Calculated properties

Crystal	Symmetry	Method	Remark	Energy of mixing from Sn2Sb2Se5 and Sn2Sb2Te5 in the Cm structure [meV/atom]
Sb₂Se₃Sn₂Te₂	Cm	PBEsol+D3(BJ)	doubtful: the cell and its end members may not have kept one structure	16.53
Sn2Sb2Te3Se2	Cm	PBEsol+D3(BJ)	doubtful: the cell and its end members may not have kept one structure	21.16